Computed values

fluorinated monoclinic HfO2(-111) surface at a F coverage of 18.3 nm⁻², reaction Hf* + 4 F* + 3 HCl(g) → Hf vacancy + HfFCl3(g) + 3 HF(g) at a top Hf atom (originally bonded to 6 F; already out on the surface, 6.3 Å from its lattice site), for a reconstructed variant of the surface, lateral cell area 1.31 nm² / rev-vdW-DF2//r²SCAN+rVV10 (remark: r2SCAN+rVV10 missed its lab check on which materials etch; the surface has many rebuilt forms, and lower ones may exist; the surface is metastable, as it has a lower form) / overall reaction energy per atom removed 2.64 eV
GaF3 (bulk) in R-3c, etch reaction GaF3(s) + CF3COOH(g) → GaF2(CF3COO)(g) + HF(g) / HSE06-D3(BJ)//r²SCAN+rVV10 (remark: only r2SCAN+rVV10 has a lab check's verdict) / overall reaction energy per atom removed 2.22 eV